crystal, symmetry, method, theoretical band gap [eV]
trigonal Al16 O64 Si16 Sn1 Sr7, P-3, HSE06, 5.82